Computed values

| formula | symmetry | system | method | remark | surface energy γ [J/m²] |
|---|---|---|---|---|---|
| Ni21Ti2B6 (1 1 1) | Fm-3m | - | r²SCAN | - | 2.48 |
| Ga3AgMg2 (1 1 1) | Pmm2 | - | r²SCAN | - | 0.69 |
| Ga3Ta5 (1 1 0) | I4/mcm | - | r²SCAN | - | 2.53 |
| Pb23HgO24 | Amm2 | (102) surface | r2SCAN+rVV10 | - | 0.38 |
| K2Sn2S3 | P21/c | (010) surface | r2SCAN+rVV10 | - | 0.32 |
| ZrCu6Si2 | P4/mmm | (102) surface | RPBE | - | 1.25 |
| Li3YPt2 | C2/m | (20-1) surface | r²SCAN | - | 0.89 |
| MgCdSi2As4 | I-4 | (101) surface | r²SCAN | - | 0.83 |
| PdTl2 | I4/mcm | (211) surface | r²SCAN | - | 0.52 |
| ordered CdTe0.5Se0.5 (1 1 0) | P-4m2 | - | r²SCAN | - | 0.37 |
| B2 IrSc (1 1 0) | - | - | GGA-PBEsol | - | 2.10 |
| Pd5Ge (1 1 0) | C2/m | - | RPBE | - | 1.03 |
| Ga3Ni2Nd3 (0 1 0) | Cmcm | no spin | r²SCAN | - | 0.83 |
| Tl2AsSe | P4/mmm | (111) surface | r²SCAN | - | 0.22 |
| ZnBa2TeO6 (02-27) | R-3m | - | r²SCAN | may be polar | 1.01 |
| ordered CuInTe1.5S0.5 (3 0 -1) | C2 | - | r2SCAN+rVV10 | - | 0.53 |